{"formula": "Al_Ga near the a-Al2O3/a-InGaZnO4 interface", "case": "at a depth of 6.3 Å in amorphous InGaZnO4 from interface 1, 4-fold coordinated by O", "xc": "HISS", "remark": "one site in one model; shallow levels aren't counted", "stable charge state across the a-InGaZnO4 band gap [e]": 0.00}